Task: estimate the r²SCAN result for Sc6FeTe2 [P-62m].
Answer: mean screening shift of Sc 2p3/2 -0.15 eV